Calculated properties

At the r2SCAN+rVV10 level, Zn-doped monoclinic Hf0.5Zr0.5O2 (P21/c) with Zn on 3.12% of cation sites and charge-compensating vacancies on 1.56% of O sites (clamped to the polar phase's (111) plane at -2% biaxial strain, in its own lowest orientation, one quasi-random Zr16Hf15ZnO63 cell) (remark: the monoclinic phase is strongly distorted) shows an average bond distance of Zr to its bonded neighbors of 2.123 Å.
At the LAK on r2SCAN geometries level, an H atom (neighbours Zn at 1.61 Å (which has 3 O), In at 1.85 Å (5 O); nearest O at 2.39 and 2.66 Å) at interstitial H (charge -1; as H on metal; nearest metals Zn at 1.6 Å, In at 1.9 Å, In at 3.1 Å, In at 3.3 Å and Zn at 3.5 Å) in amorphous 2:1:3 indium-gallium-zinc oxide (remark: such values missed their lab check, which had only other elements; a learned potential made the glass; usually not the lowest form at this charge) shows a ²H NMR quadrupolar coupling parameter C_Q of 0.091 MHz and an asymmetry parameter of the nuclear quadrupole interaction of 0.11.